First-principles data

We ran MACE-MPA-0 (machine-learned potential) on Al3As2Sb [Immm] and found that its arithmetic mean of the Voigt and Reuss shear moduli is 35.32 GPa, its E_Hill is 90.43 GPa, its VRH Poisson's ratio is 0.280, its polycrystalline longitudinal elastic wave velocity vl is 4.876 km/s, its vt (polycrystal) is 2.694 km/s and its Debye temperature (elastic) is 329.0 K. When Sc5Sn3 [P63/mcm] is calculated with DFT-PBEsol, the calculated bandgap is 0.00 eV. We ran DFT (r2SCAN) on C (carbon) [C2/m] (-1% uniaxial strain parallel to [100]) and found that its longest center-to-vertex distance in the C coordination polyhedron is 1.586 Å and its mean transverse normal strain is 0.062 %. We ran PBEsol+DMFT on TiRuAl2 [F-43m] and found that its calculated bandgap is 0.47 eV. We ran r2SCAN+rVV10 on a sheet of GeBi2Se4 and found that its unit cell dimension a is 4.049 Å, its ⟨dNN⟩ is 2.814 Å and its geometric thickness (center to center of the outermost atoms) is 10.68 Å. When AuAlTiSe4 [I-4] is calculated with DFT (r2SCAN), the formation energy per atom is -0.79 eV per atom. We ran PET-MAD-S 1.6 (machine-learned potential) on Ir7Zn [Fm-3m] and found that its arithmetic mean of the Voigt and Reuss shear moduli is 154.8 GPa, its E_Hill is 390.1 GPa, its C11 is 422.1 GPa, its C12 is 196.0 GPa, its C44 is 191.0 GPa and its VRH Poisson's ratio is 0.260. We ran DFT-PBEsol on Ca2YS3 [P-3m1] and found that its bulk modulus B is 74 GPa. We ran WC on CuZrN2 [P3m1] and found that its density of states N(E) averaged over approximately EF ± 0.2 eV is 0.952 states/eV per atom and its mean magnitude of the group velocity on the Fermi surface is 2.383 10⁵ m/s. When Cu2CdSiTe4 [C2] is calculated with PET-OMat-S+D3(BJ) (machine-learned potential), the energy relative to the I-42m ordering is 19.91 meV per atom. When AgCu3Al3 [R3m] is calculated with DFT (r2SCAN), the mean atomic volume is 14.1 Å³/atom. We ran rVV10 on C22H18N2O2S4 [P21/c] and found that its frequency of the lowest Γ-point optical mode (negative values denote imaginary frequencies) is 24.56 1/cm. When MnFePt3Ni3 [C2/m] is calculated with DFT-PBEsol, the density of states N(E) averaged over approximately EF ± 0.2 eV is 0.744 states/eV per atom, the spin polarization near EF is -28.01 %, the arithmetic mean of the Voigt and Reuss shear moduli is 108.4 GPa, the E_Hill is 281.0 GPa, the largest atomic spin magnetic moment is 3.418 μ_B and the VRH Poisson's ratio is 0.296. We ran hybrid DFT (HSE06) on Hf5Ru4Co [P4/mmm] and found that its mean atomic volume is 16.6 Å³/atom. When Li2C2N2SeS [Pm] is calculated with hybrid DFT (HSE06), the calculated minimum direct energy gap is 5.269 eV and the direction-averaged hole mass mh (harmonic mean) is 1.241 m_0. We ran DFT (r2SCAN) on MnCoZrSi2 [I-4m2] (remark: doubtful; without LO-TO splitting) and found that its highest Γ-point phonon frequency is 491 1/cm. When Sc6Ru3Pd2 [Immm] is calculated with TM, the density of states N(E) averaged over approximately EF ± 0.4 eV is 0.518 states/eV per atom. When rhombohedral perovskite BiAlO3 (biaxially strained by -1% in the (11-20) plane) is calculated with r2SCAN+D4, the calculated bandgap is 3.38 eV. We ran LAK on Al2Ga2SSe5 [P-3m1] (remark: doubtful: it includes the strain energy of another functional's geometry) and found that its formation energy per atom is -0.64 eV per atom. We ran SevenNet-l3i5 (machine-learned potential) on V3B2 [P4/mbm] (biaxially strained by -1.6% in the (001) plane) and found that its strain energy is 7.266 meV per atom and its mean in-plane stress (negative in compression) is -7.366 GPa. When Ba2BiH [P4/nmm] is calculated with vdW-DF3-opt2, the formation energy per atom is -0.93 eV per atom. We ran TM on Hf4AuCdC2 [P-6m2] and found that its formation energy per atom is -0.69 eV per atom. When Zr4MoN5 [R-3m] is calculated with rMS-RPBEl, the formation energy per atom is -1.29 eV per atom. When FeRh4AuGa2 [P4/mmm] (-1.5% biaxial strain in the (001) plane) is calculated with hybrid DFT (HSE06), the calculated bandgap is 0.00 eV.